DFT results

[r2SCAN+rVV10] Tl₂TbBiSe₄ (thallium terbium bismuth selenide) (space group P2/m, no. 10): number of electrons in occupied 6p states per Bi atom = 2.2, number of electrons in occupied 4p states per Se atom = 4.6, occupied Se 4p band center relative to the valence band maximum = -2.54 eV
[r2SCAN+rVV10] CsGdTe₄ (cesium gadolinium telluride) (space group P4/nbm, no. 125): number of electrons in occupied 5p states per Cs atom = 6.0, occupied Cs 5p band center relative to the valence band maximum = -9.30 eV, number of electrons in occupied 5d states per Gd atom = 2.0, number of electrons in occupied 4f states per Gd atom = 7.1, occupied Gd 4f band center relative to the valence band maximum = -5.80 eV, number of electrons in occupied 5s states per Te atom = 1.8